First-principles data

DFT-r2SCAN run on diffusion of Be along the coincidence interface between Rh(111) and Ti-terminated TiN(111), near-coincidence 16:13 cell, rotated through 13.9°, TiN layer under -0.4% and -0.4% in-plane strain (remark: this method missed its lab check; an idealized interface) finished: [-101] diffusion activation energy, migration plus any defect formation = 2.66 eV, [1-21] diffusion activation energy, migration plus any defect formation = 2.66 eV
DFT-r2SCAN run on Ru self-diffusion along the coincidence interface of Ru(0001) with Ti-terminated TiN(111), near-coincidence 16:13 cell, rotated through 13.9°, TiN layer under 0.3% and 0.3% in-plane strain (remark: this method missed its lab check; an idealized interface) finished: [2-1-10] diffusion activation energy, migration plus any defect formation = 3.94 eV, [01-10] diffusion activation energy, migration plus any defect formation = 3.94 eV, change in diffusion activation energy from bulk to boundary (direction of lowest activation energy) = -1.33 eV
DFT-PBEsol run on Ti diffusion along the (10-13)[1-210] symmetric tilt grain boundary in hcp Ru (remark: the same calculation in r2SCAN missed its lab check) finished: [1-210] diffusion activation energy, migration plus any defect formation = 3.40 eV, [30-3-2] diffusion activation energy, migration plus any defect formation = 5.10 eV, change in diffusion activation energy from bulk to boundary (direction of lowest activation energy) = -1.92 eV, effective boundary activation energy with segregation, Qgb + E_seg, minus the bulk activation energy (lowest-Q direction) = -2.37 eV
RPBE run on diffusion of Sn along the coincidence interface between Cu(111) and Ti-terminated TiN(111), near-coincidence 4:3 cell, rotated through 30°, TiN layer under -2.4% and -2.4% in-plane strain (remark: the same calculation in r2SCAN missed its lab check; an idealized interface) finished: [-101] diffusion activation energy, migration plus any defect formation = 1.30 eV, [1-21] diffusion activation energy, migration plus any defect formation = 1.30 eV, change in diffusion activation energy from bulk to boundary (direction of lowest activation energy) = -0.16 eV, effective boundary activation energy with segregation, Qgb + E_seg, minus the bulk activation energy (lowest-Q direction) = -0.57 eV
DFT-PBEsol run on N diffusion along the Σ13 (510)[001] symmetric tilt grain boundary in bcc Mo (remark: the same calculation in r2SCAN missed its lab check) finished: [001] diffusion activation energy, migration plus any defect formation = 0.79 eV, [1-50] diffusion activation energy, migration plus any defect formation = 2.41 eV, change in diffusion activation energy from bulk to boundary (direction of lowest activation energy) = 0.00 eV, effective boundary activation energy with segregation, Qgb + E_seg, minus the bulk activation energy (lowest-Q direction) = -1.93 eV
DFT-r2SCAN run on F transport along the coincidence interface of Cu(111) with β-Si3N4(0001), near-coincidence 9:1 cell, rotated through 0°, Si3N4 layer under -0.3% and -0.3% in-plane strain (remark: this method missed its lab check; an idealized interface) finished: [-101] diffusion activation energy, migration plus any defect formation = 2.38 eV, [1-21] diffusion activation energy, migration plus any defect formation = 2.38 eV, change in diffusion activation energy from bulk to boundary (direction of lowest activation energy) = 1.27 eV, effective boundary activation energy with segregation, Qgb + E_seg, minus the bulk activation energy (lowest-Q direction) = -1.24 eV
DFT-r2SCAN run on Mg diffusion along the coincidence interface of Cu(111) with bcc Ta(110), 14:10 surface unit cells, twist angle 10.2°, in-plane strain in Ta of 3.1% and -2.7% (remark: this method missed its lab check; an idealized interface) finished: [-101] diffusion activation energy, migration plus any defect formation = 1.64 eV, [1-21] diffusion activation energy, migration plus any defect formation = 1.64 eV, change in diffusion activation energy from bulk to boundary (direction of lowest activation energy) = -0.15 eV, effective boundary activation energy with segregation, Qgb + E_seg, minus the bulk activation energy (lowest-Q direction) = -0.31 eV
RPBE run on La diffusion along the Σ11 (113)[1-10] symmetric tilt grain boundary in fcc Rh (remark: the same calculation in r2SCAN missed its lab check) finished: [1-10] diffusion activation energy, migration plus any defect formation = 2.91 eV, [33-2] diffusion activation energy, migration plus any defect formation = 3.26 eV, change in diffusion activation energy from bulk to boundary (direction of lowest activation energy) = 0.38 eV, effective boundary activation energy with segregation, Qgb + E_seg, minus the bulk activation energy (lowest-Q direction) = -1.21 eV
RPBE run on Sb diffusion along the Σ11 (113)[1-10] symmetric tilt grain boundary in fcc Ir (remark: the same calculation in r2SCAN missed its lab check) finished: [1-10] diffusion activation energy, migration plus any defect formation = 2.30 eV, [33-2] diffusion activation energy, migration plus any defect formation = 3.37 eV, change in diffusion activation energy from bulk to boundary (direction of lowest activation energy) = -1.20 eV, effective boundary activation energy with segregation, Qgb + E_seg, minus the bulk activation energy (lowest-Q direction) = -1.81 eV
DFT-PBEsol run on C diffusion along the coherent interface of Rh(111) with Ru(0001), matched at 1:1 surface cells, rotated by 0°, Ru strained by -0.6% and -0.6% (remark: the same calculation in r2SCAN missed its lab check; an idealized interface) finished: [-101] diffusion activation energy, migration plus any defect formation = 1.76 eV, [1-21] diffusion activation energy, migration plus any defect formation = 1.76 eV, change in diffusion activation energy from bulk to boundary (direction of lowest activation energy) = -0.06 eV, effective boundary activation energy with segregation, Qgb + E_seg, minus the bulk activation energy (lowest-Q direction) = -0.11 eV